Calculated properties

Crystal & Symmetry & System & Functional & Harmonic wavenumber [cm-1] & Harmonic wavenumber (¹⁸O in place of ¹⁶O at the defect's O) [cm-1] \\
\hline
2H-tungsten diselenide & P63/mmc & pair made of a Ta substitutional on W and an O substitutional on Se, 2H polytype, at the measured lattice, charge -1, Cs symmetry, local vibrational mode: the 2nd highest of 4 & DFT-r2SCAN & 488 & 462 \\